Computed values

[DFT-r2SCAN] Sc2CrTeO8 (Cmmm): slope of E_g versus pressure = 0.5 meV/GPa, theoretical slope of E_g versus the natural logarithm of volume = -0.10 eV, theoretical rate of change of the minimum vertical gap with the natural logarithm of volume = -0.19 eV, d(log moment)/d(log volume) = 0.58, B = 192 GPa
[DFT-r2SCAN] V4CuGaC2 (P-6m2, hexagonal): reflection dip wavelength λ_dip = 610 nm, R_min at the reflectivity dip = 49 %
[DFT-r2SCAN] MgTaB4 (Immm, orthorhombic): Fermi-level density of states = 0.17 per eV per atom
[DFT-r2SCAN] La2PdAg3 (Pmm2) (remark: elastically unstable): stiffness matrix element C11 = 61.0 GPa, stiffness matrix element C12 = 43.8 GPa, stiffness matrix element C13 = 48.8 GPa, stiffness matrix element C22 = 100 GPa, stiffness matrix element C23 = 88.9 GPa, stiffness matrix element C33 = 106 GPa
[r2SCAN+U] Mn2(PO4)Cl (Pna21, orthorhombic): average Bader charge of Mn = 1.57 e, average Bader charge of P = 3.87 e, average Bader charge of O = -1.56 e, average Bader charge of Cl = -0.76 e
[r2SCAN+rVV10] C10H8O8Zn (C2/c, monoclinic): principal EFG component V_zz at the Zn site = -3.41 ×10²¹ V/m², EFG asymmetry parameter η at the Zn site = 0.19, size of the Zn NMR quadrupolar coupling C_Q = 10.1 MHz, maximum zinc nuclear quadrupole resonance (NQR) frequency = 3.00 MHz
[DFT-r2SCAN] ScRu2Ga (P4/mmm, tetragonal): Ru–Ga nearest-neighbor distance = 2.68 Å, Sc–Ru nearest-neighbor distance = 2.68 Å
[r2SCAN shifted to the HSE06 gap] SrSiTeO6 (P-31c, trigonal): refractive index in the long-wavelength limit = 1.76, electronic dielectric constant = 3.10, index of refraction at 589 nm = 1.78, Δn (long-wavelength limit) = 0.058, birefringence at 589 nm = 0.063, constringence = 54
[DFT-r2SCAN] Rb2Be3Se4 (Ibam, orthorhombic): mean atomic volume = 23.0 Å³ per atom
[DFT-r2SCAN] LiCa2ScSe4 (P2/m, monoclinic): ΔE(VB1–VB2) = 0.00 eV
[DFT-r2SCAN] CaNiAl3 (P21/m, monoclinic): mean Ca Bader volume = 14.4 Å3, mean Ni Bader volume = 28.2 Å3, mean Al Bader volume = 15.7 Å3
[r2SCAN with spin–orbit coupling] K2LiCrCl6 (P-3m1, trigonal): magnetocrystalline anisotropy coefficient = 0.0033 MJ/m³, magnetocrystalline anisotropy energy = 0.0048 meV per magnetic atom